DFT results

A neutral Ca interstitial in Ca4MgAg [P4/mmm] (24-atom cell) was studied in r2SCAN, where its electronic density of states near the Fermi level (within about 0.4 eV) equals 0.808 states/eV per atom.
Within HSE06, a neutral Ga-site vacancy (9-fold site) in Ga6PtSr [P4/mmm] (32-atom cell) is found to have an electronic density of states near the Fermi level (within about 0.4 eV) of 0.279 states/eV per atom.